Formula, Space group, Case, Method, N(E) within ~0.2 eV of EF [states/eV per atom], Spin polarization near the Fermi level [%], Maximum site-projected spin moment [μ_B]
AgCo3, "I4/mmm, #139", "(100) face, 5.5 Å thick film", DFT-r2SCAN, 0.766, -60.13, 2.055